With r²SCAN, we obtain for an As-on-O substitution (AsO) in monoclinic zirconium(IV) oxide (space group P21/c, #14) (As relaxed away from the three-coordinate oxygen site, resembling a vacancy–interstitial complex, +5 charge state) an on-site force constant of As (softest direction) of 16.1 eV/Å², an on-site force constant of As (intermediate direction) of 22.0 eV/Å² and an on-site force constant of As (stiffest direction) of 40.9 eV/Å².